HISS predicts that a (11-20)-oriented IrRhZn4Si2 surface (P-6m2) (6.0 Å thick film) (remark: doubtful) has a mean density of states in a window of roughly ±0.2 eV centred on E_F of 0.335 states/eV per atom.

PBEsol gives the (010) surface of CuNi3Sn2Sb (Cm) (6.0 Å film) a computed VBM–CBM gap of 0.00 eV.

r2SCAN predicts that a (100)-oriented MgHgS2 surface (Pna2_1) (7.1 Å thick film) has a computed VBM–CBM gap of 2.24 eV.

BEEF-vdW predicts that Ag replacing Cu in CoCuF6 (C2/m) (1 of 4 replaced) (remark: doubtful) has a computed energy separation between the highest filled and lowest empty states of 0.000 eV.

PBEsol predicts that Ga replacing Si (site 2 of 2) in CaZrMn4Si4 (P4/mmm) (1 of 16 replaced) has a mean density of states in a window of roughly ±0.4 eV centred on E_F of 0.630 states/eV per atom, a cell spin magnetic moment of 30.15 μ_B and a largest atomic spin magnetic moment of 2.002 μ_B.

r2SCAN predicts that a neutral O interstitial in LaCu4P3 (P4/mmm) (32-atom cell) has a mean density of states in a window of roughly ±0.4 eV centred on E_F of 0.342 states/eV per atom.

PBEsol predicts that a neutral O vacancy (3-fold site) in H8CdCuO4Cl4 (P-1) (36-atom cell) has a computed largest eigenvalue gap in the neighborhood of the Fermi level of 2.344 eV and a computed energy separation between the highest filled and lowest empty states of 0.532 eV.

TM predicts that a (110)-oriented KAt surface (Fm-3m) (12.7 Å thick film) has a valence band maximum below the vacuum level of 5.03 eV.

N12 predicts that a (110)-oriented WSb2S surface (C2/m) (6.3 Å thick film) (remark: doubtful: it includes the strain energy of another functional's geometry) has a specific surface energy of 0.87 J/m2.

PBEsol predicts that Au13Cu2 (P-1) has a Hill-averaged shear modulus G_H of 22.45 GPa, an isotropic Young's modulus in the Voigt–Reuss–Hill (VRH) scheme of 64.56 GPa, a Hill-averaged Poisson ratio of 0.438, a longitudinal sound velocity v_l (polycrystalline) of 3.341 km s⁻¹, a polycrystalline transverse sound velocity of 1.111 km s⁻¹ and a θ_D^el of 148.2 K.

B3PW91 gives IrPTe (Pca2_1) a computed largest eigenvalue gap in the neighborhood of the Fermi level of 1.832 eV and a computed energy separation between the highest filled and lowest empty states of 1.832 eV.

HSE06 gives TiRu6Si5 (Cmmm) (remark: doubtful: it includes the strain energy of another functional's geometry) a formation energy per atom of -0.93 eV/atom.

PET-OMat-S (machine-learned potential) predicts that Ge replacing N in KNCO (R3m) (1 of 16 replaced) has a substitution energy of 4.03 eV.

HSE06 gives a neutral F vacancy (site 2 of 2) in AgVF6 (P4_2/mcm) (32-atom host supercell, chemical potentials taken from the elemental phases) (remark: doubtful: it includes the strain energy of another functional's geometry) a formation energy E_f of 1.81 eV.

SCAN gives SrMgBiI (R-3m) a computed smallest direct gap of 1.581 eV.

PBEsol predicts that a neutral Ga-on-Al antisite (site 6 of 7) in GaAl7As4Sb4 (R3m) (48-atom cell, from the pure elements) has a formation energy E_f of 0.00 eV.

Hartree-Fock predicts that Ba2HfZrF12 (C222) (remark: doubtful: it includes the strain energy of another functional's geometry) has an alloy formation enthalpy from the Cmme parent compounds BaZrF6 and BaHfF6 of 0.072 meV/atom.

r2SCAN+SOC predicts that neutral antisite Al on the Mg sublattice (site 2 of 2) in Mg3Ag12Al (P4/mmm) (32-atom host supercell, chemical potentials taken from the elemental phases) (remark: doubtful: it includes the strain energy of another functional's geometry) has a formation energy E_f of 0.41 eV.

HSE06+D3(BJ) gives Te6As7P (Pm) a mean density of states in a window of roughly ±0.4 eV centred on E_F of 0.144 states/eV per atom.

HSE06 gives a (100)-oriented Ba2ThS6 surface (P4_2/nmc) (5.5 Å thick film) a specific surface energy of 0.41 J/m2.

PBEsol predicts that a (100)-oriented Cu3In surface (I4/mmm) (5.7 Å thick film) has a workfunction of 4.40 eV.

HSE06 predicts that the (110) surface of MnRhSb (F-43m) (10.6 Å film) has a mean density of states in a window of roughly ±0.2 eV centred on E_F of 0.431 states/eV per atom, a spin polarization ratio near the Fermi energy of 3.56 % and a largest atomic spin magnetic moment of 4.435 μ_B.

r2SCAN gives MgLaPd (P-62m) a formation energy per atom of -0.66 eV/atom.

r2SCAN gives SrAuP (P2_13) a computed VBM–CBM gap of 0.80 eV.

LDA gives a freestanding sheet of CoSeS (P3m1) (2 ML) a cleavage energy E_cl of 0.67 J/m2.

PBEsol gives a neutral Ge vacancy (site 1 of 3) in Pd2Ni12Ge7 (P-6) (42-atom host supercell, chemical potentials taken from the elemental phases) a formation energy E_f of 2.86 eV.

LDA predicts that a (11-20)-oriented U2PN2 surface (P-3m1) (7.5 Å thick film) (remark: doubtful: it includes the strain energy of another functional's geometry) has a specific surface energy of 1.94 J/m2.

r2SCAN predicts that Sn substituting for As in a sheet of Co2AsTe2 (1 in 7) has a substitution energy of 0.65 eV.

r2SCAN gives RaThN2 (P6_3/mmc) a length of lattice vector a of 3.790 Å and a cell length c of 13.15 Å.

r2SCAN predicts that ScHf2Zn3 (P4/mmm) has a length of lattice vector a of 3.287 Å, a cell length c of 9.924 Å, a ρ_calc of 9.261 g cm⁻³, an average nearest-neighbor distance of 2.851 Å and a Hf–neighbour distance averaged over the 8 closest atoms of 2.849 Å.

r2SCAN predicts that a freestanding sheet of InSbO3 (R-3) (1L nanosheet) has a direction-averaged hole mass m_h (harmonic mean) of 1.925 m₀.

BEEF-vdW predicts that the (311) surface of Pt (Fm-3m) (5.9 Å film) has a mean density of states in a window of roughly ±0.2 eV centred on E_F of 1.322 states/eV per atom.